Computed values

- InAl3P4 (No. 215): GFN1-xTB (tight binding) excess enthalpy over a mechanical mixture of F-43m AlP and F-43m InP -133.0 meV/atom